DFT results

Within r2SCAN+rVV10//rev-vdW-DF2, H2(ads) on (Al,Sc)-terminated Al3Sc(111) with preadsorbed Al (13.8 nm⁻²) (lateral cell area: 1.16 nm²) (remark: the same calculation in rev-vdW-DF2 missed its lab check on clean surfaces) is found to have a binding energy to the surface (negative if bound) of -0.04 eV. Within optB88-vdW//rev-vdW-DF2, CH3C(CH3)O adsorbed on Si/Ti-terminated C54-TiSi2(131) (axes a < b < c) (remark: the same calculation in rev-vdW-DF2 missed its lab check) is found to have a binding energy to the surface (negative if bound) of -2.10 eV and an E_f [CH4(g)/H2O(g)/H2(g) reference] of 0.71 eV. HBr on Ir(111) with one fcc-hollow O per four surface Ir atoms in a (2×2) arrangement (0.98 intact molecules per nm²) was studied in r2SCAN+rVV10 (remark: not checked against measurements; at best metastable, as a reacted form is lower in r2SCAN+rVV10), where its ΔE_ads (negative means binding) equals -0.76 eV. Within optB88-vdW//rev-vdW-DF2, Ni(dmap)2 adsorbed on Si-terminated NiSi2(111) (dmap: 1-dimethylamino-2-propoxide) (remark: the same calculation in rev-vdW-DF2 missed its lab check) is found to have a binding energy to the surface (negative if bound) of -1.69 eV and a formation energy referenced to solid Ni and gas-phase CH4, H2O, NH3 and H2 of 7.86 eV. CO* on Co/Si-terminated CoSi(100) was studied in rev-vdW-DF2 (remark: this method missed its lab check), where its binding energy to the surface (negative if bound) equals -2.08 eV and its E_f [CH4(g)/H2O(g)/H2(g) reference] equals 0.67 eV. Within optB88-vdW//rev-vdW-DF2, H2O adsorbed on Mo(321) (remark: the same calculation in rev-vdW-DF2 missed its lab check) is found to have a binding energy to the surface (negative if bound) of -0.85 eV. Within rev-vdW-DF2//r2SCAN+rVV10, AlMe3 adsorbed on bare zinc-blende ZnS(110) (0.82 intact molecules per nm²) (remark: the same calculation in r2SCAN+rVV10 missed its lab check; counts from the monomer, though the vapour can be largely dimers) is found to have a ΔE_ads (negative means binding) of -0.91 eV. HI adsorbed on the Si-terminated TiSi(210) surface (b < c < a) was studied in rev-vdW-DF2 (remark: this method missed its lab check), where its binding energy to the surface (negative if bound) equals -0.67 eV.